{"compound": "pristine amorphous Al₂O₃", "system": "bis(ethylcyclopentadienyl)ruthenium adsorbed on a full inhibitor layer of aniline (bound by aniline → C6H6N* + H*; 2.7 per nm²), less one molecule per cell,, slab cell with a surface area of 1.11 nm²", "method": "optB88-vdW//r²SCAN+rVV10", "remark": "not checked against measurements; crowded by its periodic images; one patch of a glass that a learned potential made", "molecular adsorption energy (negative if bound) [eV]": -1.68}
{"compound": "amorphous HfO2 with 6.7 F per nm²", "system": "MoO2Cl2 adsorbed on a full inhibitor layer of (dimethylamino)trimethylsilane (bound by SiMe3(NMe2) + F* → C2H6N* + SiC3H9F; 2.5 per nm²), less one molecule per cell,, 1.19 nm² cell", "method": "ωB97M-V//r²SCAN+rVV10", "remark": "not checked against measurements; one patch of a glass that a learned potential made; the slab has a lower form", "molecular adsorption energy (negative if bound) [eV]": -1.35}
{"compound": "Si0.5Ge0.5(100)-(2×1), with one Cl on each dimer atom", "system": "SiCl4 adsorbed, 1.22 nm² cell", "method": "ωB97M-V//r²SCAN+rVV10", "remark": "not checked against measurements; one random arrangement of the alloy", "molecular adsorption energy (negative if bound) [eV]": -0.32}
{"compound": "bare Co(0001) slab", "system": "tetraisopropoxohafnium adsorbed, slab cell with a surface area of 1.47 nm²", "method": "r²SCAN+rVV10", "molecular adsorption energy (negative if bound) [eV]": -2.63}
{"compound": "bare W(110) slab", "system": "MoO2Br2 adsorbed on a full inhibitor layer of bis(dimethylamino)dimethylsilane (bound by SiMe2(NMe2)2 → SiC4H12N* + C2H6N*; 1.3 per nm²), slab cell with a surface area of 1.48 nm²", "method": "r²SCAN+rVV10", "remark": "not checked against measurements", "molecular adsorption energy (negative if bound) [eV]": -1.48}
{"compound": "clean (100) surface of TiN", "system": "MoCl5 adsorbed on a full inhibitor layer of phenylphosphonic acid (bound by PhPO3H2 → PC6H6O3* + ½ H2; 4.5 per nm²), less one molecule per cell,, slab cell with a surface area of 1.78 nm²", "method": "r²SCAN+rVV10", "remark": "not checked against measurements; the adsorbed precursor is ionized, so this holds only at about one per cell", "molecular adsorption energy (negative if bound) [eV]": -2.16}
{"compound": "amorphous Si3N4 with 4.3 NH2 and 4.3 NH per nm², carrying the product of RuCpEt(CO)2 → RuC9H10O2* (with new covalent bonds)", "system": "H2 adsorbed, slab cell with a surface area of 1.16 nm²", "method": "ωB97M-V//r²SCAN+rVV10", "remark": "not checked against measurements; one patch of a glass that a learned potential made; the reference surface relaxed to a lower form; the slab has a lower form", "molecular adsorption energy (negative if bound) [eV]": -0.12}
{"compound": "Si(110) slab with one H adsorbed on each Si atom of the top layer", "system": "MoCl5 adsorbed, slab cell with a surface area of 1.25 nm²", "method": "optB88-vdW//r²SCAN+rVV10", "remark": "not checked against measurements", "molecular adsorption energy (negative if bound) [eV]": -0.64}
{"compound": "clean CoSi₂(111) whose top three atomic planes are Si, Co and Si, in that order", "system": "tricarbonyl(trimethylenemethane)ruthenium adsorbed on a full inhibitor layer of aniline (bound by aniline → C6H6N* + H*; 3.6 per nm²), slab cell with a surface area of 1.10 nm²", "method": "r²SCAN+rVV10", "remark": "not checked against measurements", "molecular adsorption energy (negative if bound) [eV]": -0.63}
{"compound": "bare Ru(0001) slab", "system": "tetrakis(dimethylamido)hafnium adsorbed on a full inhibitor layer of (diethylamino)trimethylsilane (bound by SiMe3(NEt2) → SiC7H18N* + ½ H2; 1.9 per nm²), less one molecule per cell,, slab cell with a surface area of 1.57 nm²", "method": "r²SCAN+rVV10", "remark": "not checked against measurements; the inhibitors move aside, over an unknown barrier", "molecular adsorption energy (negative if bound) [eV]": -3.38}
{"compound": "bare Mo(110)", "system": "Mo(CO)6 adsorbed on a full inhibitor layer of diethyl sulfide (bound by Et2S → C2H5S* + C2H5*; 2.6 per nm²), 1.54 nm² cell", "method": "r²SCAN+rVV10", "remark": "not checked against measurements", "molecular adsorption energy (negative if bound) [eV]": -0.62}
{"compound": "native oxide of molybdenum, modeled as amorphous MoO₃ with 4.1 OH per nm²", "system": "bis(ethylcyclopentadienyl)ruthenium adsorbed on a full inhibitor layer of acetic acid (bound by AcOH + OH* → C2H3O2* + H2O; 4.1 per nm²), slab cell with a surface area of 1.46 nm²", "method": "rev-vdW-DF2//r²SCAN+rVV10", "remark": "not checked against measurements; a structure isn't fully relaxed; its electronic state is in doubt; one patch of a glass that a learned potential made; the reference layer relaxed to a lower form", "molecular adsorption energy (negative if bound) [eV]": -0.63}
{"compound": "OH-terminated disordered RuO₂ layer on Ru(0001) at 3.8 OH/nm², modelling native ruthenium oxide", "system": "H2O adsorbed on a full inhibitor layer of acetylacetone (enol) (bound by Hacac + OH* → C5H7O2* + H2O; 2.5 per nm²), slab cell with a surface area of 1.57 nm²", "method": "r²SCAN+rVV10", "remark": "this method missed its lab check on layers' densities and losses; one patch of a glass that a learned potential made", "molecular adsorption energy (negative if bound) [eV]": -1.24}
{"compound": "OCH₃-terminated α-cristobalite SiO₂(101) (4.9 OCH₃/nm²)", "system": "HfCl4 adsorbed, slab cell with a surface area of 1.63 nm²", "method": "optB88-vdW//r²SCAN+rVV10", "remark": "not checked against measurements", "molecular adsorption energy (negative if bound) [eV]": -1.04}
{"compound": "bare Cu(111) slab", "system": "bis(2,4-dimethylpentadienyl)ruthenium adsorbed on a full inhibitor layer of butanethiol (bound by BuSH → C4H9S* + ½ H2; 6.1 per nm²), less one molecule per cell,, slab cell with a surface area of 1.48 nm²", "method": "rev-vdW-DF2//r²SCAN+rVV10", "remark": "not checked against measurements", "molecular adsorption energy (negative if bound) [eV]": -0.53}
{"compound": "bare Pt(111) slab", "system": "H2O adsorbed on a full inhibitor layer of pyridine (bound by pyridine → C5H4N* + ½ H2; 4.2 per nm²), slab cell with a surface area of 1.67 nm²", "method": "rev-vdW-DF2//r²SCAN+rVV10", "remark": "r2SCAN+rVV10 missed its lab check on layers' densities and losses", "molecular adsorption energy (negative if bound) [eV]": -0.25}